Task: estimate the HSE06 result for MgZnSe2 [P3m1] (+1.6% biaxial strain in the (0001) plane).
Answer: theoretical energy gap 2.47 eV